{"compound": "ordered Fe3Sn0.5Si1.5Pb", "space_group": "#156", "method": "PBE", "magnetic moment per atom [Bohr magnetons per atom]": 0.61}
{"compound": "VW3Se6Te2", "space_group": "#6", "method": "PBE+D3(BJ)", "D_calc [g cm⁻³]": 8.857, "⟨d_NN⟩ [Å]": 2.547, "length of lattice vector a [Å]": 5.780, "lattice parameter b [Å]": 3.339, "c [Å]": 12.94, "conventional unit-cell parameter β [deg]": 91.06}
{"compound": "ordered Mg2Sn0.5Si0.5O4", "space_group": "#156", "system": "+1.5% strain along the [0001] axis, no transverse cell relaxation", "method": "PBEsol", "conduction-band effective mass [mₑ]": 0.40}
{"compound": "LaYO3", "space_group": "P3m1", "system": "at 20 GPa", "method": "LDA", "atomic volume [A^3/atom]": 12.8}
{"compound": "Pb3Cr2O7", "space_group": "#36", "method": "PBE+U", "length of lattice vector a [Å]": 23.77, "lattice parameter b [Å]": 5.357, "c [Å]": 5.433}
{"compound": "L10 NiCu", "space_group": "#123", "method": "LDA (VWN)", "remark": "doubtful", "density of states within about 0.2 eV of the Fermi energy [states/eV per atom]": 1.126}
{"compound": "HfSeTe", "system": "nanosheet", "method": "PET-OMat-S (machine-learned potential)", "E_f [eV/atom]": -1.09}
{"compound": "dhcp La", "space_group": "P63/mmc", "system": "started as P63/mmc", "method": "r²SCAN", "density of states within about 0.2 eV of the Fermi energy [states/eV per atom]": 1.492, "E − E_bcc [meV per atom]": -121.4}
{"compound": "PbSiCSn", "space_group": "#156", "method": "AM05", "theoretical energy gap [eV]": 0.00}
{"compound": "ordered AlP0.4As0.4Sb0.2", "space_group": "#160", "method": "MACE-MPA-0+D3(BJ) (machine-learned potential)", "incompressibility [GPa]": 87}
{"compound": "delafossite copper indium oxide", "space_group": "#166", "system": "under biaxial strain of -2% in the (0001) plane", "method": "revPBE", "ΔE vs. the undeformed cell [meV per atom]": 6.154, "average of the two in-plane principal stresses (tension taken as positive) [GPa]": -3.465}
{"compound": "PbV2SnO6", "space_group": "#225", "method": "PBEsol", "magnetic moment per atom [Bohr magnetons per atom]": 0.06}
{"compound": "HfPt2Te6", "space_group": "#12", "method": "PBE+D3(BJ)", "average of the 3 shortest interatomic distances from the Te site [Å]": 2.767}
{"compound": "Ga6P4AsSb", "space_group": "Cm", "method": "GFN1-xTB (tight binding)", "Debye temperature Θ_D from the average sound velocity [K]": 323.0}
{"compound": "LuIn3O6", "space_group": "Cm", "method": "PBEsol", "remark": "doubtful", "orientationally averaged effective hole mass (harmonic average) [mₑ]": 4.179}
{"compound": "LaAgSTe", "space_group": "#14", "system": "under biaxial strain of +1.6% in the (010) plane", "method": "LDA", "atomic volume [A^3/atom]": 24.5}